Calculated properties

Task: estimate the rev-vdW-DF2//r2SCAN+rVV10 result for the reaction N-H* + MoOF4 → N-MoOF3* + HF on AlN(0001) with 75% of the surface Al atoms bearing NH2 and 25% bearing NH3 (1.00 nm² cell) (remark: r2SCAN+rVV10 missed its lab check on barriers; an unconfirmed saddle; includes a surface proton's move; other bonds change too; the polar slab has an unscreened field; the saddle may be that of another motion).
Answer: activation energy Ea referenced to the adsorbed state 0.62 eV

Q: What does HSE give for a Vac_O-H_i pair in zinc monoxide (net spin 0 μB at charge +3 and 1 μB at charge +2, in a metastable form at charge +2) (remark: one charge is never the lowest (negative U); the pair isn't bound at some charges; such values missed their lab check)?
A: The reorganisation energy λ for q = +3, starting at the q = +2 equilibrium geometry is 1.19 eV, the electron–phonon coupling strength (Huang–Rhys factor) in charge state +3, from the geometry of charge state +2 is 70, the accepting-mode phonon energy ħΩ for charge state +3, along the +3/+2 configuration coordinate is 15 meV, the accepting-mode phonon energy ħΩ for charge state +2, along the +3/+2 configuration coordinate is 15 meV and the emission bandwidth at 0 K for hole capture by a center of charge +2 is 0.41 eV.